First-principles data

formula	space group	case	theory	remark	result
Lu₃BO₆	Cmc2₁	-	HSE06	-	net magnetic moment 0.0 μB per atom
VFe₄Co	P4/mmm	-	r2SCAN	-	net magnetic moment 1.7 μB per atom
Cu2CdGeTe3S	Cm	-	r2SCAN+rVV10	-	net magnetic moment 0.0 μB per atom
LaNi₂B₂	C2/c	-	r2SCAN	-	net magnetic moment 0.0 μB per atom
Ta₃Mn₂	I4/mmm	double counting: fixed, bands: r2scan, kelvin: 600	r2SCAN+DMFT at 600 K with a fixed double counting	with mostly assumed scattering	paramagnet's electronic thermal conductivity at 600 K by DMFT 39.3 W/(m K)
half-Heusler MnNiSb (331)	-	-	r2SCAN	-	surface energy 1.4 J/m²
Tl₃In₅Se₈ (110)	P422	-	r2SCAN+rVV10	-	surface energy 0.5 J/m²
Tl₂SiSe₃	P-1	temperature: 300	Boltzmann equation in PBEsol	-	mean width of the phonons, as a share of their frequency, at 300 K by the Boltzmann equation in PBEsol 13.88 %
Al7BN8	Cm	-	DD-RSH-CAM	-	computed band gap 6.0 eV
Pr₄Co₂Sn₅	C2/m	-	r2SCAN	-	density 7.48 g/cm³; energy above competing phases 56 meV/atom; states at Fermi level 0.45 per eV per atom
Ba₂CuGeSi₂	Fmmm	-	r2SCAN	-	net magnetic moment 0.0 μB per atom
zinc aluminate spinel	-	temperature: 300, mass of: Zn, mass: 36.6	Boltzmann equation in r2SCAN, with Zn's mass set to 36.6	-	mean lattice thermal conductivity at 300 K by the Boltzmann equation in r2SCAN, with one element's mass changed 34.86 W/(m K); lattice thermal conductivity in its best direction at 300 K by the Boltzmann equation in r2SCAN, with one element's mass changed 34.86 W/(m K); lattice thermal conductivity in its worst direction at 300 K by the Boltzmann equation in r2SCAN, with one element's mass changed 34.86 W/(m K); ratio of the best direction's lattice thermal conductivity to the worst's at 300 K by the Boltzmann equation in r2SCAN, with one element's mass changed 1.00; mean lattice thermal conductivity with one isotope of each element at 300 K by the Boltzmann equation in r2SCAN, with one element's mass changed 35.42 W/(m K); mean width of the phonons, as a share of their frequency, at 300 K by the Boltzmann equation in r2SCAN, with one element's mass changed 0.80 %
CuZn₂V₂O₈	P-1	-	r2SCAN+U	-	largest atomic moment 0.68 μB; magnetisation 0.00 T; lead of parallel spins over the best other order -7 meV per magnetic atom
Li₈PdO₆	R-3	-	r2SCAN	-	lattice thermal conductivity along a at 300 K by the Boltzmann equation in r2SCAN 4.74 W/(m K); lattice thermal conductivity along b at 300 K by the Boltzmann equation in r2SCAN 4.74 W/(m K); lattice thermal conductivity along c at 300 K by the Boltzmann equation in r2SCAN 5.71 W/(m K); free path beyond which half of the heat is carried at 300 K by the Boltzmann equation in r2SCAN 24.0 nm; mean lattice thermal conductivity with one isotope of each element at 300 K by the Boltzmann equation in r2SCAN 5.10 W/(m K); share of the heat-carrying phonons' scattering that is by four-phonon collisions at 300 K by the Boltzmann equation in r2SCAN 13.3 %
orthorhombic CaNbO₃	-	-	PBEsol	-	shear modulus 79 GPa; Young's modulus 207 GPa
Zr6NiGa2	P-62m	(20-21) surface	r2SCAN	-	surface energy 1.8 J/m²
ScTa(PO₄)₂(SO₄)	Cc	-	r2SCAN with independent particles and HSE06's gap, at 589 nm	-	birefringence at 589 nm, if that lies below the direct gap 0.013; refractive index at 589 nm, if that lies below the direct gap 1.70
Sc₄C₂S	R-3m	-	r2SCAN	-	computed band gap 0.0 eV
TlIn₂GaTe₄	I222	-	r2SCAN	-	net magnetic moment 0.0 μB per atom
TiGe2	Cmcm	-	G0W0 from r2SCAN	-	lifetime of electrons at 2 eV by G0W0 5.9 fs; inelastic mean free path of electrons at 2 eV by G0W0 1.65 nm; inelastic mean free path of electrons at 5 eV by G0W0 0.9 nm; lifetime of holes at 2 eV by G0W0 11.8 fs; inelastic mean free path of holes at 2 eV by G0W0 6.6 nm
MgO	Fm-3m	-	r2SCAN	-	depth of absorption at 30.4 nm by TDDFT 23.1 nm; depth of absorption at 58.4 nm by TDDFT 7.0 nm; reflectance at 30.4 nm by TDDFT 0.59 %; reflectance at 58.4 nm by TDDFT 21.6 %
MgMnTe₂	P-4m2	-	r2SCAN+rVV10	-	bulk modulus 40 GPa
Sr₃Se₂S	Cc	temperature: 300, grain: 20, mass of: Sr, mass: 24.3	Boltzmann equation in r2SCAN+rVV10, with Sr's mass set to 24.3	-	share of the heat-carrying phonons' scattering that is by four-phonon collisions at 300 K by the Boltzmann equation in r2SCAN, with one element's mass changed 8.1 %; free path beyond which half of the heat is carried at 300 K by the Boltzmann equation in r2SCAN, with one element's mass changed 13.3 nm; lattice thermal conductivity along a at 300 K by the Boltzmann equation in r2SCAN, with one element's mass changed 2.31 W/(m K); lattice thermal conductivity along b at 300 K by the Boltzmann equation in r2SCAN, with one element's mass changed 2.05 W/(m K); lattice thermal conductivity along c at 300 K by the Boltzmann equation in r2SCAN, with one element's mass changed 2.39 W/(m K); mean lattice thermal conductivity in grains of 20 nm at 300 K by the Boltzmann equation in r2SCAN, with one element's mass changed 1.27 W/(m K)
SrCa2Zn4	Immm	-	LDA	-	shear modulus 14 GPa; Young's modulus 38 GPa
β-lithium orthovanadate (010)	-	-	r2SCAN	-	ionization potential 6.5 eV
scandium oxyfluoride	P4/mmm	-	r2SCAN+rVV10	-	density 3.64 g/cm³; cohesive energy 6.60 eV/atom
LaSc₄Ag₅	P4/mmm	-	r2SCAN	-	resistivity at 300 K of a square wire 8 nm wide in r2SCAN, with any correction for spin-orbit coupling 33.9 μΩ cm; Drude lifetime of the electrons at 300 K in r2SCAN, with any correction for spin-orbit coupling 7.0 fs; phonon-limited resistivity at 77 K by Ziman's formula in r2SCAN, with any correction for spin-orbit coupling 7.83 μΩ cm; plasma energy in r2SCAN, with any correction for spin-orbit coupling 4.43 eV; rise of the phonon-limited resistivity with temperature at 300 K 0.343 % per K; ratio of the highest to the lowest resistivity by direction in r2SCAN, with any correction for spin-orbit coupling 2.69
Dy6IrO12	R-3	-	r2SCAN	-	volume 13 Å³ per atom
Mg₂InSbN₄	Pmn2₁	-	r2SCAN	-	lattice thermal conductivity along a at 300 K by the Boltzmann equation in r2SCAN 61.15 W/(m K); lattice thermal conductivity along b at 300 K by the Boltzmann equation in r2SCAN 37.26 W/(m K); lattice thermal conductivity along c at 300 K by the Boltzmann equation in r2SCAN 48.06 W/(m K); free path beyond which half of the heat is carried at 300 K by the Boltzmann equation in r2SCAN 291.0 nm; mean lattice thermal conductivity with one isotope of each element at 300 K by the Boltzmann equation in r2SCAN 50.13 W/(m K); share of the heat-carrying phonons' scattering that is by four-phonon collisions at 300 K by the Boltzmann equation in r2SCAN 3.4 %
Na₂Zr(OH)₆	R-3	-	r2SCAN+rVV10	-	formation energy -1.8 eV per atom
CsZnAuSe₂	Cmme	temperature: 900, carriers: electrons, doping: 19	r2SCAN's bands with HSE06's correction to the gap (with spin-orbit coupling)	-	computed band gap with spin-orbit coupling 2.66 eV
Bi₃O₂S₃	I4/mmm	-	HSEsol	-	net magnetic moment 0.0 μB per atom